Computed values

r2SCAN gives monoclinic Ni6AuZn5 (P2/m, No. 10) an unscreened Drude plasma energy of 5.23 eV, a smallest principal value of unscreened ħω_p of 4.47 eV, a lowest plasmon energy ħω_pl of 11.58 eV, a Q_LSP (−ε′/ε″) at 633 nm of 0.48, an αs (opaque sample) of 38 % and a T_vis of a 10 nm film of 33 %.

r2SCAN+rVV10 gives trigonal CsBiCdBr6 (P312, No. 149) a mh (∥ ab) of 25 mₑ and a hole mass parallel to the c-axis of 30 mₑ.